Computed values

| Crystal | Space group | Case | Theory | Remark | Surface energy [J/m²] |
|---|---|---|---|---|---|
| Cs2SnBr4I2 | I4/mmm | (101) surface, 12.8 Å film | vdW-DF3-opt1 | doubtful: it includes the strain energy of another functional's geometry | 0.14 |
| CaScSe2 (11-20) surface | R-3m | 3.9 Å thick layer | HSE06 | doubtful: it includes the strain energy of another functional's geometry | 0.74 |
| Ir5InGa4 | P4/mmm | (110) surface, 8.5 Å film | r2SCAN | - | 1.55 |
| Rb2NaMnO4 (010) surface | P21/m | 5.9 Å thick layer | r2SCAN | - | 0.37 |
| TiNbRu3Al (010) surface | Amm2 | 6.4 Å thick layer | PET-MAD-S 1.6 (machine-learned potential) | - | 2.69 |
| AgCu4 (001) surface | C2/m | 8.2 Å thick layer | HSE06 | doubtful: it includes the strain energy of another functional's geometry | 1.45 |
| Ba4GeBr4 (010) surface | C2/m | 9.5 Å thick layer | rev-vdW-DF2 | doubtful: it includes the strain energy of another functional's geometry | 0.43 |
| CaPd4P2 (001) surface | P42/mnm | 7.4 Å thick layer | HISS | doubtful: it includes the strain energy of another functional's geometry | 1.33 |
| Cs2ReFBr5 (100) surface | I4mm | 11.2 Å thick layer | r2SCAN+D3(BJ) | not the ground state | 0.19 |
| PuOs2Si2 (100) surface | I4/mmm | 6.1 Å thick layer | LDA | - | 2.64 |
| W5Ag3 (100) surface | Immm | 6.7 Å thick layer | rev-vdW-DF2 | doubtful: it includes the strain energy of another functional's geometry | 2.02 |
| Pt8Ag (0001) surface | P-31m | 13.6 Å thick layer | LDA | doubtful: it includes the strain energy of another functional's geometry | 1.97 |
| Sr2MgPt2Sn3 (010) surface | Cm | 8.8 Å thick layer | PET-OMat-S (machine-learned potential) | - | 0.78 |
| Y5GaAl4 (110) surface | P4/mmm | 7.5 Å thick layer | PBEsol | - | 1.29 |
| Fr2VOF5 (100) surface | I4mm | 6.3 Å thick layer | r2SCAN | - | 0.14 |
| ScAuZnIn (110) surface | F-43m | 4.7 Å thick layer | r2SCAN | - | 0.95 |